Computed values

crystal  case  method  remark  insertion energy at the most favorable site (from the gas phase, negative when bound, median across 5 cells) [eV]
BPSG (Si28B6P4O75 model, Si:B:P = 14:3:2)  one HCl molecule  PBE0-D3(BJ) on r²SCAN+rVV10 geometries  not checked against measurements; the glass is a bond-switching model; for the intact gas, which may also react with the glass  -0.51